First-principles data

ruthenium diffusion along the (001) Σ5 twist boundary in fcc Rh by DFT (r2SCAN) (remark: this method missed its lab check; may depend on the cell's width; not relaxed in its magnetic state) -> activation energy in the easiest direction minus the bulk value -1.80 eV, Q_gb,min − Q_bulk + E_seg -1.88 eV
intergranular diffusion of Cl along the Σ9 (114)[11̄0] symmetric tilt boundary in fcc Cu by DFT (PBEsol) (remark: the same calculation in r2SCAN missed its lab check; may depend on the cell's width) -> activation energy in the easiest direction minus the bulk value -0.43 eV, Q_gb,min − Q_bulk + E_seg -0.91 eV
Au self-diffusion along the Σ5 (001) twist grain boundary in fcc Au by RPBE (remark: the same calculation in r2SCAN missed its lab check; may depend on the cell's width) -> activation energy in the easiest direction minus the bulk value -0.42 eV
Ru diffusing along the Rh(111)/TiN(111) CSL interface (N termination), surface cell ratio 16:13, misorientation 13.9°, ε1 = -0.4% and ε2 = -0.4% in TiN by DFT (PBEsol) (remark: the same calculation in r2SCAN missed its lab check; an idealized interface; not relaxed in its magnetic state) -> activation energy in the easiest direction minus the bulk value -1.99 eV, Q_gb,min − Q_bulk + E_seg -2.10 eV